First-principles data

r2SCAN, against HSE06's band edges gives the point defect Li_Be in Be₄BPS₄ (Pmn2₁) an ionization energy of the deepest defect level, measured from the nearer band edge of 0.85 eV and a dopant acceptor ionization energy EA − EV of 0.85 eV. r2SCAN, against HSE06's band edges gives the point defect Li_Mg in Mg₂SnSiP₄ (I4̄) an ionization energy of the deepest defect level, measured from the nearer band edge of 0.45 eV and a dopant acceptor ionization energy EA − EV of 0.45 eV. r2SCAN+rVV10, against HSE06's band edges gives interstitial H in PbTiI6 (P-3m1) an ionization energy of the deepest defect level, measured from the nearer band edge of 1.21 eV, a donor ionisation energy (EC − ED) of 1.21 eV and an acceptor ionization energy ΔEA from the valence band edge of 1.31 eV. r2SCAN+rVV10, against HSE06's band edges predicts that the point defect C_N in Zn(N₃)₂ (P2₁/c) has an ionization energy of the deepest defect level, measured from the nearer band edge of 1.50 eV and a dopant acceptor ionization energy EA − EV of 1.50 eV. r2SCAN+rVV10, against HSE06's band edges predicts that the point defect Hᵢ in beta-GeSe₂ (P2₁/c) has an ionization energy of the deepest defect level, measured from the nearer band edge of 1.02 eV, a donor ionisation energy (EC − ED) of 1.02 eV and a defect formation energy of interstitial hydrogen in the +1 charge state for EF at the top of the valence band of 0.23 eV. r2SCAN, against HSE06's band edges predicts that the point defect V_Zn in ilmenite-type ZnSiO₃ (R3̄) has an ionization energy of the deepest defect level, measured from the nearer band edge of 1.62 eV. r2SCAN+rVV10, against HSE06's band edges predicts that the point defect Zn_Al in Al₂Te₂Se (Cc) has an ionization energy of the deepest defect level, measured from the nearer band edge of 0.73 eV and a zinc acceptor ionization energy of 0.73 eV. r2SCAN+rVV10, against HSE06's band edges predicts that interstitial H in CuHgBe2GaTe5 (P21) has an ionization energy of the deepest defect level, measured from the nearer band edge of 0.48 eV, a donor ionisation energy (EC − ED) of 1.08 eV, an acceptor ionization energy ΔEA from the valence band edge of 0.48 eV and a defect formation energy of interstitial hydrogen in the +1 charge state for EF at the top of the valence band of 1.49 eV. r2SCAN+rVV10, against HSE06's band edges predicts that Ag on Cd's site in CdSiP2 (Pca21) has an ionization energy of the deepest defect level, measured from the nearer band edge of 0.59 eV, a donor ionisation energy (EC − ED) of 2.10 eV and a silver acceptor ionization energy of 0.59 eV. r2SCAN+rVV10, against HSE06's band edges predicts that the point defect Zr_Pa in PaOI₃ (Pnma) has an ionization energy of the deepest defect level, measured from the nearer band edge of 0.68 eV and a dopant acceptor ionization energy EA − EV of 0.68 eV. a hydrogen-like model (on r2SCAN+rVV10's band mass) gives the point defect Al_Sn in ZnGaSnSb₃ (Imm2) (remark: a hydrogen-like estimate) an ionization energy of the deepest defect level, measured from the nearer band edge of 0.01 eV and an aluminum acceptor ionization energy of 0.01 eV. r2SCAN+rVV10, against HSE06's band edges predicts that the point defect P_S in wurtzite CdS has an ionization energy of the deepest defect level, measured from the nearer band edge of 0.86 eV, a donor ionisation energy (EC − ED) of 1.88 eV, an acceptor ionization energy ΔEA from the valence band edge of 0.86 eV, a classical capture barrier height in the configuration coordinate diagram of 1.40 eV and an acceptor PL peak energy of 1.14 eV. r2SCAN, against HSE06's band edges predicts that the point defect Sb_Te in Zn₅Te₄Se (C2) has an ionization energy of the deepest defect level, measured from the nearer band edge of 0.53 eV, an acceptor ionization energy ΔEA from the valence band edge of 0.53 eV, a classical capture barrier height in the configuration coordinate diagram of 2.73 eV and an acceptor PL peak energy of 1.42 eV. r2SCAN+rVV10, against HSE06's band edges gives the point defect Hᵢ in InAl₇Sb₈ (C2) an ionization energy of the deepest defect level, measured from the nearer band edge of 0.50 eV, a donor ionisation energy (EC − ED) of 1.20 eV, an acceptor ionization energy ΔEA from the valence band edge of 0.50 eV and a defect formation energy of interstitial hydrogen in the +1 charge state for EF at the top of the valence band of 1.39 eV. r2SCAN+rVV10, against HSE06's band edges predicts that the point defect Te_I in NaAlI₄ (Pnma) has an ionization energy of the deepest defect level, measured from the nearer band edge of 1.58 eV, a donor ionisation energy (EC − ED) of 3.70 eV, an acceptor ionization energy ΔEA from the valence band edge of 1.58 eV and a classical capture barrier height in the configuration coordinate diagram of 0.94 eV. r2SCAN, against HSE06's band edges gives the point defect Ag_Cd in Li₂CdSnS₄ (Pmn2₁) an ionization energy of the deepest defect level, measured from the nearer band edge of 1.33 eV and a dopant acceptor ionization energy EA − EV of 1.33 eV.